Within ωB97M-V//ωB97X-D3(BJ), the gas-phase dissociation Zn(NEtMe)2⁺ → Zn(NEtMe) + NEtMe⁺ (rearranged) (remark: not checked against measurements) is found to have a dissociation energy at 0 K of 1.05 eV.
one Sn atom on free-standing monolayer 1H-MoSe2 with two Se vacancies, one in each face and as close as they can be was studied in HSE06+rVV10 on r²SCAN+rVV10 geometries (remark: the same calculation in r2SCAN+rVV10 missed its lab check), where its binding energy (at its deepest site, against the free atom, positive if bound) equals 3.46 eV, its energy relative to the free atom (at the transition state for passing through) equals -1.35 eV, its energy relative to an adatom on the pristine sheet (at its deepest site) equals -2.35 eV and its energy relative to an adatom on the pristine sheet (at the transition state for passing through) equals -0.24 eV.
Within r²SCAN, As_Al in normal spinel MgAl₂O₄ is found to have a distance from the As atom to its nearest neighbour, O (charge +2) of 1.84 Å, a displacement of the As atom from the lattice site (charge +2) of 0.00 Å, a distance from the As atom to its nearest neighbour, O (charge -3) of 2.11 Å, a displacement of the As atom from the lattice site (charge -3) of 0.70 Å, a distance from the As atom to its nearest neighbour, O (charge -4) of 2.13 Å and a displacement of the As atom from the lattice site (charge -4) of 0.85 Å.
P_Se in free-standing monolayer 1T-SnSe₂ was studied in r²SCAN+rVV10 (remark: the same atoms are lower as another defect; one charge is never the lowest in HSE06 (negative U); such values missed their lab check), where its transition level above valence band (+1/0) equals 0.61 eV, its transition level below conduction band (+1/0) equals 0.49 eV and its transition level relative to the vacuum level (+1/0) equals -5.72 eV.
single Al atom on free-standing ML h-BN with an N-rich 5-7 tilt grain boundary (N-N bonds, misorientation 21.8°) was studied in r²SCAN+rVV10 (remark: this method missed its lab check), where its binding energy (at its deepest site, against the free atom, positive if bound) equals 2.58 eV, its energy relative to bulk Al (at its deepest site) equals 1.15 eV and its energy relative to an adatom on the pristine sheet (at its deepest site) equals -2.28 eV.
Within DD-PBE0 on HSE06 geometries, Coᵢ in 4H-SiC in P6₃mc, no. 186 (4H polytype, charge +1, spin 1, about C3v symmetry, nucleus: C with 4 Si at 1.88 to 1.90 Å, 5.01 Å from the atom with the most spin, mean of 6 alike) is found to have an isotropic ¹³C hyperfine coupling a of 1.61 MHz, an axial ¹³C hyperfine coupling b (A∥ = a + 2b) of 0.21 MHz and a net spin on the atom (in its Voronoi cell) of 0.003 electrons.
A Ga atom (bonded to 4 O; 3.93 Å from the defect) at an O vacancy holding one H (charge -1; as H on metal; the missing O was bonded to 2 In and 1 Zn; nearest metals Zn at 1.7 Å, In at 1.7 Å, In at 2.3 Å, Zn at 3.2 Å and In at 3.3 Å) in low-density a-InGaZnO₄ (ρ = 5.53 g/cm³) was studied in LAK on r²SCAN geometries (remark: such values missed their lab check; a learned potential made the glass; metals trap two of the electrons, and in HSE06 such forms are almost never as stable as charge +1), where its quadrupole coupling C_Q of ⁷¹Ga equals 15.2 MHz.
gaseous SnCl3(acac) (name: (acetylacetonato)trichlorotin) was studied in B2GP-PLYP-D3(BJ)//ωB97X-D3(BJ) (remark: not checked against measurements), where its vertical ionization energy equals 9.70 eV, its adiabatic ionization energy equals 9.03 eV, its vertical electron affinity equals 0.80 eV, its adiabatic electron affinity equals 1.99 eV and its anion vertical detachment energy equals 3.29 eV.
An O atom (bonded to H and C; donating an H bond to O) of intact adsorbed EtCOOH on Mo(110)-(2×1)-O (θ = 1/2, 3-fold hollow sites) (0.89 nm⁻² coverage) was studied in RPBE ΔSCF on r²SCAN+rVV10 geometries (remark: not checked against measurements), where its core-level O 1s binding-energy shift (relative to O bonded to H and C in gaseous EtCOOH, after adding the adsorbate-free surface's work function) equals -1.67 eV.
Within HSE06-D3(BJ)//r²SCAN+rVV10, the reaction [C4H10O3Si]H* + Hf(NMe2)4 → [C4H10O3Si]Hf(NMe2)3* + HNMe2 (Hf(NMe2)4 = tetrakis(dimethylamido)hafnium) at a full inhibitor layer of butyltrihydroxysilane (bound by Si(nBu)(OH)3 + NH2* → SiC4H11O3* + NH3; 3.4 per nm²), less one molecule per cell, on amorphous Si₃N₄ with surface densities of 4.3 NH₂ and 4.3 NH per nm² (lateral cell area: 1.16 nm²) (remark: not checked against measurements; its edge-sharing tetrahedra may be unusually reactive; one patch of a glass that a learned potential made; the reference layer relaxed to a lower form; the slab has a lower form) is found to have a reaction energy (from the separated reactants to the adsorbed products) of -1.77 eV.
Within HSE06 on r²SCAN geometries, an O atom (bonded to 1 In and 3 Zn; 3.27 Å from the defect) at an O vacancy holding one H (charge -1; as H on metal; the missing O was bonded to 2 Ga and 2 Zn; nearest metals Ga at 1.3 Å, Zn at 1.8 Å, Zn at 2.0 Å, Zn at 3.1 Å and Ga at 3.6 Å) in amorphous InGaZnO_x (In/Ga/Zn molar ratio 1/3/6) (remark: such values missed their lab check; a learned potential made the glass; metals trap two of the electrons, and in HSE06 such forms are almost never as stable as charge +1; includes a lasting rearrangement of the glass) is found to have a quadrupole coupling C_Q of ¹⁷O of -2.16 MHz.
Within r²SCAN ΔSCF on r²SCAN+rVV10 geometries, a C atom (in CO; bonded to O, and to 2 Ru and Al of the surface) of reacted Mo(CO)6 (split into C5MoO5 (on Al and Ru) and CO (on Al and Ru)) on clean (110)-oriented RuAl surface (1.00 nm⁻² coverage) (remark: not checked against measurements; other products may be lower) is found to have a core-level C 1s binding-energy shift (relative to C bonded to O and Mo in gaseous hexacarbonylmolybdenum, after adding the adsorbate-free surface's work function) of -3.16 eV, an initial-state part of the C 1s shift (relative to C bonded to O and Mo in gaseous hexacarbonylmolybdenum, after adding the adsorbate-free surface's work function) of -0.36 eV and a final-state (screening) part of the C 1s shift (relative to C bonded to O and Mo in gaseous hexacarbonylmolybdenum, after adding the adsorbate-free surface's work function) of -2.80 eV.